When W2Ti(0001) [P-3m1] (16.5 Å slab) is calculated with LDA (remark: doubtful: it includes the strain energy of another functional's geometry), the surface energy is 4.25 J/m².
When ZnCdMgO3 [P3m1] is calculated with PBE (remark: doubtful), the hole mass (harmonic mean over directions) is 0.561 m_e.
We ran PBEsol on Al2InLuO6 [R3] and found that its static dielectric constant is 14.4.
We ran PBEsol on a (001) slab of InCl (indium(I) chloride) [Cmcm] (11.3 Å slab) (remark: doubtful: it includes the strain energy of another functional's geometry) and found that its surface energy is 0.16 J/m².
When C substituting for N (site 3 of 4) in Sc4In3N7 [C2/m] (1 in 14) is calculated with RPBE, the calculated widest gap near the Fermi level is 1.270 eV and the calculated gap between filled and empty levels is 0.000 eV.
We ran r2SCAN+D3(BJ) on a 2D sheet of MoSSe [P-3m1] (3 layers thick) and found that its cleavage energy is 0.47 J/m².
When the Ru_Co defect in NiCoSi4 [R-3m] (sublattice concentration 1/4) is calculated with r2SCAN (remark: doubtful: it includes the strain energy of another functional's geometry), the substitution energy is 0.74 eV.
When the Vac_Ti^{×} defect in VTiSi4 [P2/c] (supercell size: 24 atoms) is calculated with WC, the density of states within about 0.4 eV of the Fermi level is 0.337 states/eV per atom.
We ran PBE on ordered AlAs0.5Sb0.5 [Pmn21] (remark: doubtful) and found that its static dielectric constant is 13.0.
We ran r2SCAN on a 2D sheet of ordered InTe0.75S0.25 (remark: doubtful) and found that its electron affinity is 4.14 eV.
When ordered Si0.5Sn0.5(100) [Pmma] (hydrogen-terminated film, 8.3 Å thick) is calculated with HSE06, the calculated smallest direct gap is 1.720 eV.
We ran PBE on BaGe3(10-11) [P63/mmc] (7.7 Å slab) and found that its work function is 3.72 eV.